Simulation summary

compound & symmetry & functional & ΔE$_{f}$ [eV atom⁻¹] \\
\hline
La$_{2}$Pt$_{4}$Si$_{3}$Sb & P$\bar{4}$m2, No. 115 & DFT-r2SCAN & -1.07 \\
YAlSe3 & Pm & r2SCAN+rVV10 & -1.56 \\
Ba$_{2}$Sr$_{6}$IrPd & Fm$\bar{3}$m, No. 225 & DFT-r2SCAN & -0.20 \\
NpH$_{2}$Br & R$\bar{3}$m, No. 166 & r2SCAN+rVV10 & -1.06 \\
Sc$_{4}$Mg$_{2}$Hf & Cmmm, No. 65 & DFT-r2SCAN & 0.08 \\
BaB$_{2}$C$_{2}$ & P4/mbm, No. 127 & DFT-r2SCAN & -0.30 \\
NaMgIrO$_{4}$ & Imma, No. 74 & DFT-r2SCAN & -1.67 \\
C$_{7}$H$_{4}$AgNO$_{2}$S$_{2}$ & P2$_{1}$/c, No. 14 & r2SCAN+rVV10 & -0.12 \\
LaCoSi$_{3}$ & I4mm, No. 107 & DFT-r2SCAN & -0.62 \\
Cs$_{2}$SnSb & Pmc2$_{1}$, No. 26 & r2SCAN+rVV10 & -0.57 \\
HfFe$_{4}$In & F$\bar{4}$3m, No. 216 & DFT-r2SCAN & -0.11 \\
Ni$_{3}$CuZn$_{2}$ & P4/mmm, No. 123 & DFT-r2SCAN & -0.14 \\
W$_{2}$RhB$_{2}$ & Immm, No. 71 & DFT-r2SCAN & -0.35 \\
Sc$_{2}$CrPd$_{9}$ & P4/mmm, No. 123 & DFT-r2SCAN & -0.62 \\
PuVCl$_{5}$ & P2$_{1}$/m, No. 11 & r2SCAN+U+rVV10 & -2.04 \\
AgZn$_{3}$Al & Cm, No. 8 & DFT-r2SCAN & 0.01 \\
TiMo$_{2}$Te$_{6}$ & C2/m, No. 12 & r2SCAN+rVV10 & -0.41 \\
Nb$_{3}$SeS$_{3}$ & P6$_{3}$/m, No. 176 & DFT-r2SCAN & -1.20 \\
La3GaGe & Pmmn & DFT-r2SCAN & -0.67 \\
SrPdGe3 & I4mm & DFT-r2SCAN & -0.56 \\
La2MgS4 & I-42d & DFT-r2SCAN & -2.18 \\
Nb$_{2}$CuGa & P4/mmm, No. 123 & DFT-r2SCAN & -0.18 \\
CsNp(SO$_{4}$)$_{2}$ & P2$_{1}$/c, No. 14 & r2SCAN+U & -2.30 \\
La$_{2}$AgZn$_{3}$In$_{4}$ & P$\bar{4}$m2, No. 115 & DFT-r2SCAN & -0.46 \\